Q: What does r²SCAN-D4//ωB97X-D3(BJ) give for gas-phase ligand exchange between RhCl3 and SiH(CH3)3 to form RhHCl2 and SiCl(CH3)3 (remark: not checked against measurements; a ground state's spin is unsure)?
A: The molar reaction enthalpy ΔrH at T = 298 K is -138.1 kJ mol⁻¹.

Q: What does DD-PBE0 on HSE06 geometries give for the Al–H complex (Al_{Hf}–H_{i}) in ZrHfO4 (Pc, No. 7) (polar orthorhombic phase, Hf and Zr in alternate (001) planes, charge -1, spin 1/2, about C1 symmetry, nucleus: Zr with 7 O at 2.06 to 2.48 Å, with the most spin) (remark: this charge is never the stable one)?
A: The atomic spin population (Voronoi partitioning) is 0.488 electrons.

Task: estimate the r²SCAN result for cubic AlSb (F-43m, No. 216) ([100] tensile deformation with full transverse and shear relaxation).
Answer: ε_trans along [010] at ε_axial = +30% -5.6 %, ε_trans along [010] at ε_axial = +32.5% -6.5 %, ε_trans along [010] at ε_axial = +33.8% -6.8 % and ε_trans along [010] at ε_axial = +35% -7.8 %

Task: estimate the LC-ωPBE-D3(BJ)/SMD//B3LYP-D4 result for the aqueous cleavage of the Si-O bond of Si(OSiH3)(OH)F-OSiH3 (a cluster model of SiO2) by HO2⁻ (keeping its O-O bond) (3 further explicit waters, etchant at 1 mol/L, associative path) (remark: this method missed its lab check).
Answer: Gibbs energy of activation at 25 °C taken as the largest increase from the reactants or any preceding minimum 70.4 kJ mol⁻¹ and decadic logarithm of the Eyring–Polanyi rate per bond in s⁻¹ at 25 °C with etchant at 1 mol dm⁻³ 0.5

Q: What does r²SCAN on HSE06 geometries give for C on O's site next to Mg on Zr's site in monoclinic ZrO2 (P21/c) (charge 0, spin 1, on the O site with 3 Zr at a mean 2.09 Å, about C1 symmetry, nucleus: Mg with 6 O at 2.00 to 2.34 Å and 1 C at 2.40 Å, part of the defect, 2.4 Å from the atom with the most spin) (remark: the sign means little, as η is near 1)?
A: The ²⁵Mg quadrupolar coupling constant CQ is -3.84 MHz.

Q: What does TASK on r²SCAN geometries give for Ti-substituted ZnO (P63mc, Zn-site dopant fraction 6.25%, dopant concentration 2.6×10²¹ cm⁻³) (supercell with periodic neutral dopants, lattice constants from r2SCAN for the undoped host, m site, no spin-orbit) (remark: not checked against measurements; another form is close in energy, and other methods may prefer it)?
A: The Fermi energy referenced to the CBM (RBA, dopant-free host, same electron density) is 1.711 eV and the density of states at the Fermi energy for a rigid-band model of the pristine host with equal electron density is 3.2e+21 per eV per cm³.

Task: estimate the RPBE//r²SCAN+rVV10 result for the reaction In* + 3 F* + N2H4(g) → In vacancy + InF3(N2H4)(g) at a top In atom (originally bonded to 3 O and 3 F) on bixbyite-structure In2O3(111) fluorinated to 3.4 F per nm² (1.78 nm² surface cell) (remark: not checked against measurements).
Answer: ΔE_rxn per atom removed (overall reaction) 2.72 eV

Task: estimate the r²SCAN with semicore states result for an In atom (bonded to 5 O at 2.03 to 2.23 Å) in amorphous In-Ga-Zn oxide (In:Ga:Zn = 2:1:3) (defect-free, quenched sample 6) (remark: such values missed their lab check, which had only other elements; a learned potential made the glass).
Answer: C_Q(¹¹⁵In) -189 MHz

Task: estimate the r²SCAN-D4//ωB97X-D3(BJ) result for an intermediate of the gas-phase protolysis HfI4 + (CH3)2NNH2 → Hf(CH3N(CH3)NH)I3 + HI (singlet state, with the old H-N and the new Hf-N as its only reacting bonds) (remark: not checked against measurements).
Answer: enthalpy at 298 K with respect to the infinitely separated reactants -11.8 kJ mol⁻¹

Q: What does r²SCAN+rVV10 give for the short-circuited W(110)/Pca2_1-Hf0.5Zr0.5O2(001)/W(110) heterostructure (8 cation planes thick, ordered alloy, bcc W strained to fit the film, abrupt single-domain model, polarization counted from cubic fluorite, with Zr in place of all the outermost cations at its top interface, polarized away from the top interface, planes counted from the interface that the polarization points away from) (remark: not checked against measurements)?
A: The plane-resolved DOS at E = EF in cation plane no. 1 is 0.090 per eV per cation, the plane-resolved DOS at E = EF in cation plane no. 2 is 0.0058 per eV per cation, the plane-resolved DOS at E = EF in cation plane no. 3 is 0.00028 per eV per cation, the plane-resolved DOS at E = EF in cation plane no. 4 is 2.3e-05 per eV per cation, the plane-resolved DOS at E = EF in cation plane no. 5 is 4.9e-05 per eV per cation and the plane-resolved DOS at E = EF in cation plane no. 6 is 0.00059 per eV per cation.

Q: What does r²SCAN+rVV10 give for a Sb atom (in C4H12N2Sb; bonded to 2 N, and to Si of the surface) of the adsorbed product of the step Si-H* + Sb(NMe2)3 → Si-Sb(NMe2)2* + HNMe2 on dimerized Si(100) (2×1) with a monolayer of H, one on each dimer atom (at a coverage of 0.85/nm²) (remark: the product may have lower forms)?
A: The smallest bond length d(Sb–N) is 2.04 Å, the d_max(Sb–N) is 2.05 Å, the r(Sb_ads–Si_surf) is 2.61 Å and the perpendicular height above the outermost heavy atom of the adsorbate-free substrate is 2.1 Å.

Q: What does GGA-PBEsol give for the band of the antisymmetric Hf-Cl stretch of Cl bonded to Hf (one mode per cell) at the reacting site before the step O-HfCl3* + tBuOH → O-HfCl2(OtBu)* + HCl (earlier: HfCl4 binds at O-H and loses Cl as HCl) on alpha-cristobalite SiO2 (101) surface carrying 4.9 × 10¹⁴ single silanols/cm² (cell area 1.6 nm²)?
A: The average interatomic distance in the bonds that stretch is 2.369 Å.